Simulation summary

cubic ZnSe(110)/cubic InP(110) heterointerface by HSE06 → valence-band offset (ZnSe minus InP) -0.51 eV